Computed values

V4IrGaC2 [P-6m2] / r²SCAN / shear modulus 155 GPa / modulus of elasticity 382 GPa / Poisson's ratio 0.23 / crystal density 8.81 g/cc / bulk modulus of elasticity 237 GPa / elastic anisotropy (universal index) 0.00
La₂IrPtC [P4/mmm, tetragonal] / r²SCAN / shear modulus 39.4 GPa / modulus of elasticity 106 GPa / Poisson's ratio 0.35 / crystal density 10.4 g/cc / bulk modulus of elasticity 110 GPa / elastic anisotropy (universal index) 5.9
SnV₂O₆ [C2/m, monoclinic] / r²SCAN / shear modulus 84.3 GPa / modulus of elasticity 219 GPa / Poisson's ratio 0.30 / crystal density 5.24 g/cc / bulk modulus of elasticity 180 GPa / elastic anisotropy (universal index) 0.51
TaNi6Al [P4/mmm] / r²SCAN / shear modulus 114 GPa / modulus of elasticity 292 GPa / Poisson's ratio 0.28 / crystal density 10.1 g/cc / bulk modulus of elasticity 222 GPa / elastic anisotropy (universal index) 0.58
AgCrTiS4 [I212121] / r²SCAN / shear modulus 25.8 GPa / modulus of elasticity 70.4 GPa / Poisson's ratio 0.36 / crystal density 4.14 g/cc / bulk modulus of elasticity 85.0 GPa / elastic anisotropy (universal index) 0.37
SrNiZn2 [R3m] / r²SCAN / shear modulus 23.3 GPa / modulus of elasticity 61.7 GPa / Poisson's ratio 0.32 / crystal density 5.52 g/cc / bulk modulus of elasticity 55.7 GPa / elastic anisotropy (universal index) 2.4
LaAsO4 [I41/amd] / r²SCAN / shear modulus 37.0 GPa / modulus of elasticity 100 GPa / Poisson's ratio 0.36 / crystal density 5.13 g/cc / bulk modulus of elasticity 114 GPa / elastic anisotropy (universal index) 5.1
RbCuAl(PO4)2 [P21/c] / r²SCAN / shear modulus 39.4 GPa / modulus of elasticity 98.0 GPa / Poisson's ratio 0.24 / crystal density 3.69 g/cc / bulk modulus of elasticity 60.7 GPa / elastic anisotropy (universal index) 0.48
CsTmS2 [P63/mmc] / r2SCAN+rVV10 / shear modulus 30.2 GPa / modulus of elasticity 75.5 GPa / Poisson's ratio 0.25 / crystal density 5.51 g/cc / bulk modulus of elasticity 50.0 GPa / elastic anisotropy (universal index) 0.05
Y₂C₂S [C2/c, monoclinic] / r²SCAN / shear modulus 58.9 GPa / modulus of elasticity 147 GPa / Poisson's ratio 0.25 / crystal density 4.51 g/cc / bulk modulus of elasticity 96.3 GPa / elastic anisotropy (universal index) 0.43
ScAuAl [Pnma, orthorhombic] / r²SCAN / shear modulus 49.5 GPa / modulus of elasticity 130 GPa / Poisson's ratio 0.31 / crystal density 8.06 g/cc / bulk modulus of elasticity 113 GPa / elastic anisotropy (universal index) 0.32
Cs₈Ga₅H₁₅ [Fd-3, cubic] / r²SCAN / shear modulus 8.2 GPa / modulus of elasticity 20.2 GPa / Poisson's ratio 0.22 / crystal density 3.68 g/cc / bulk modulus of elasticity 12.2 GPa / elastic anisotropy (universal index) 0.43